DFT results

formula & space group & method & enthalpy of formation [eV/atom] \\
\hline
tetragonal Ca₄SbPO & I4mm & r²SCAN & -1.88 \\
monoclinic Ca₂ScMoO₆ & P2₁/c & r2SCAN+U & -3.11 \\
monoclinic Sr₄BiO₇ & P2₁ & r²SCAN & -2.34 \\
ThPo2Br2 & C2/m & r2SCAN+rVV10 & -1.31 \\
monoclinic strontium metagermanate (SrGeO₃) & C2/c & r²SCAN & -2.47 \\
B2AsP & I-42d & r²SCAN & -0.29 \\
tetragonal Ba₂Mn₂OSe₂F₂ & I4/mmm & r²SCAN & -2.58 \\
V4SiSe4S4 & F-43m & r²SCAN & -0.99 \\
orthorhombic V₃O₄F₂ & Pmn2₁ & r2SCAN+U & -2.71 \\
orthorhombic KGeON & Pca2₁ & r²SCAN & -1.17 \\
NiCrF6 & R-3 & r2SCAN+U & -2.53 \\
orthorhombic Ta₃O₇F & Cmmm & r²SCAN & -3.10 \\
Rb2V3O8 & P4bm & r2SCAN+U & -2.46 \\
monoclinic DySCl & P2₁/c & r²SCAN & -2.53 \\
tetragonal Zn₃WN₄ & I4̄2m & r²SCAN & -0.41 \\
trigonal Nd₂TeS₂ & P3̄m1 & r2SCAN+rVV10 & -2.19 \\
Fe2P2O7 & P21/c & r2SCAN+U & -2.23 \\
tetragonal ZnBeSe₂ & I4̄2d & r²SCAN & -0.88 \\
monoclinic La₂CuP₂O & C2/m & r²SCAN & -1.94 \\
NbO2F & Cc & r²SCAN & -3.06 \\
distorted inverse spinel lithium copper vanadate & - & r²SCAN & -2.03 \\
Ag2MgScF7 & Imm2 & r²SCAN & -3.02 \\
1T-vanadium(IV) sulfide & - & r2SCAN+rVV10 & -1.04 \\
trigonal Bi₂In₂Te₅ & P3̄m1 & r2SCAN+rVV10 & -0.27 \\
monoclinic BiNF₃ & C2/c & r2SCAN+rVV10 & -2.02 \\
cubic NpRh₃ & Pm3̄m & r²SCAN & -0.56 \\
tetragonal BaRh₂SnAs & I4mm & r²SCAN & -0.81 \\
BaHfF6 & Cmme & r²SCAN & -4.18 \\
Ba3Si4P6 & P21/m & r²SCAN & -0.82 \\
monoclinic NiV₄S₈ & C2/m & r²SCAN & -1.03 \\
mullite-type Bi₂Fe₄O₉ & - & r2SCAN+U & -1.59 \\
HfZrO4 & P4/nbm & r²SCAN & -3.72 \\